First-principles data

Ge-site Co (Co_Ge) in α-germanium(II) selenide (1 in 16) was studied in PBEsol+DMFT, where its largest persistent d-electron local moment in the paramagnet equals 2.844 Bohr magnetons and its maximum equal-time d-shell moment equals 2.885 Bohr magnetons.
Within r2SCAN meta-GGA, Rh-site Co (Co_Rh) in RhPt₂Zn [Cmmm, #65] (1 in 8) is found to have a mean density of states in a window of roughly ±0.4 eV centred on EF of 0.699 states/eV per atom, a spin polarisation near the Fermi level of -3.90 %, a total spin magnetic moment of the cell of 1.478 Bohr magnetons and a highest spin magnetic moment among all atomic sites of 2.155 Bohr magnetons.
V₂RuSi₂ [P4/mbm, #127] was studied in DFT (PBEsol), where its E_form equals -0.49 eV per atom.
CaF2-type platinum dialuminide was studied in r2SCAN meta-GGA, where its unit cell dimension a equals 5.904 Å. In the lab, PtAl2 (Fm-3m) shows a = 5.91 Å (fluorite, 298 K).
Within HSE03, Co-site Cu (Cu_Co) in B2 cobalt monoaluminide [Pm3̄m, #221] (1 in 16) is found to have a mean density of states in a window of roughly ±0.4 eV centred on EF of 0.274 states/eV per atom.
Within MS0, a neutral Ba monovacancy (V_Ba) in Ba₂Au₂SnAs [P6̄m2, #187] (24-atom cell, from the pure elements) (remark: doubtful: it includes the strain energy of another functional's geometry) is found to have a ΔEf of 3.89 eV.
A (010) slab of In₄GaPAs₄ [Cm, #8] (6.3 Å film) was studied in HISS (remark: doubtful: it includes the strain energy of another functional's geometry), where its E_surf equals 0.70 J/m².
Within HSE06 hybrid DFT, a (0001) film of Ta2WCo9 (about 12 Å thick ({111} on the underlying cubic axes), with Ru for the outermost Co) is found to have a vacuum work function of 5.40 eV.
Within TM, a (100) slab of Ba₂SbSnP [P2₁/m, #11] (22.1 Å film) is found to have an E_vac − E_CBM of 2.60 eV.
The (001) surface of NiWO4 [P21/c] (5.0 Å film) was studied in HSE06 hybrid DFT, where its IP equals 8.06 eV.
Within HSE06 hybrid DFT, a neutral Cu-on-Pd antisite in Sc4PdCu2Ga [R-3m] (32-atom cell) is found to have a mean density of states in a window of roughly ±0.4 eV centred on EF of 0.536 states/eV per atom.
Within DFT (PBEsol), a (101̄0) slab of TiCrAs [P6̄2m, #189] (11.4 Å film) is found to have a net magnetization of 0.28 μB/atom.
Within DFT-LDA, Hf₃S₄SeTe [Cm, #8] is found to have a mean density of states in a window of roughly ±0.2 eV centred on EF of 0.095 states/eV per atom.
Within r2SCAN+rVV10, a neutral S monovacancy (V_S) (next to 6 Sr) in ordered Ba₀.₂₅Sr₀.₇₅S [P4/mmm, #123] (32-atom cell, from the pure elements) is found to have a ΔEf of 5.53 eV.
A neutral P monovacancy (V_P) in Li₅PS [P4/mmm, #123] (56-atom cell, from the pure elements) was studied in DFT (PBEsol), where its ΔEf equals 4.14 eV.
Within HSE06 hybrid DFT, Y4BiTe3 [Cmmm] is found to have a computed electronic band gap of 0.00 eV.
CaMg₃Cu₃ [P6₃/m, #176] was studied in HSE03, where its computed electronic band gap equals 0.00 eV.
Sn substituting for Pb in pyrite-type PbO2 [Pa-3] (1 in 16) was studied in AM05 (remark: doubtful: it includes the strain energy of another functional's geometry), where its substitutional energy equals -2.30 eV.
HfS3 [P21/m] was studied in DD-RSH-CAM, where its computed largest energy gap near the Fermi level equals 2.218 eV and its computed gap between the highest occupied and lowest unoccupied levels equals 2.218 eV. As measured, it has an optical gap of 2.8 eV (ZrSe3 type, optical absorption).
A 2D form of TiSnPtS₆ [R3, #146] (3 layers) was studied in r2SCAN+rVV10 (remark: doubtful: the cells may differ in a second way, such as a distortion that only some of them made, so their differences needn't come from the stated change), where its IP equals 6.74 eV.
Ag₃AuGa₃ [Amm2, #38] was studied in MACE-MPA-0 (machine-learned potential), where its cell volume per atom equals 18.0 Å³/atom.
Within r2SCAN+SOC, a (100) slab of BaPd₂Ag₄ [I4/mmm, #139] (7.0 Å film) is found to have a mean density of states in a window of roughly ±0.2 eV centred on EF of 0.222 states/eV per atom.
Within BEEF-vdW, Te-site I (I_Te) in Ga₂S₂Te [I4₁md, #109] (1 in 6) (remark: doubtful: it includes the strain energy of another functional's geometry) is found to have a substitutional energy of 0.86 eV.
Within r2SCAN meta-GGA, TiRuIrSn [I4̄m2, #119] is found to have a unit cell dimension a of 4.230 Å and a cell length c of 6.964 Å.